Computed values

IrNb6Pt (Pm-3, no. 200) | r²SCAN | mean Bader basin volume (Nb) 15.0 Å³ | mean Bader basin volume (Ir) 23.8 Å³ | mean Bader basin volume (Pt) 23.3 Å³
Zr3Co7Ni2 (R-3m) | r²SCAN | mean Bader basin volume (Zr) 13.7 Å³ | mean Bader basin volume (Co) 13.4 Å³ | mean Bader basin volume (Ni) 12.7 Å³
ClCs2I5V (Cm, no. 8) | r2SCAN+U+rVV10 | mean Bader basin volume (Cs) 37.8 Å³ | mean Bader basin volume (V) 10.8 Å³ | mean Bader basin volume (I) 46.1 Å³ | mean Bader basin volume (Cl) 33.8 Å³
AlCoGaIr (F-43m, no. 216) | r²SCAN | mean Bader basin volume (Co) 12.8 Å³ | mean Bader basin volume (Ir) 23.1 Å³ | mean Bader basin volume (Ga) 10.6 Å³ | mean Bader basin volume (Al) 4.7 Å³
Ge2La2Pd (C2/m, no. 12) | r²SCAN | mean Bader basin volume (La) 23.6 Å³ | mean Bader basin volume (Pd) 23.8 Å³ | mean Bader basin volume (Ge) 26.5 Å³
Ca3PdSb3 (C2/m, no. 12) | r2SCAN+rVV10 | mean Bader basin volume (Ca) 14.9 Å³ | mean Bader basin volume (Pd) 24.6 Å³ | mean Bader basin volume (Sb) 38.8 Å³
TiW (Amm2, no. 38) | r²SCAN | mean Bader basin volume (Ti) 11.1 Å³ | mean Bader basin volume (W) 21.0 Å³
CeNi9Si2 (I4_1/amd, no. 141) | r²SCAN | mean Bader basin volume (Ce) 17.9 Å³ | mean Bader basin volume (Ni) 11.6 Å³ | mean Bader basin volume (Si) 10.7 Å³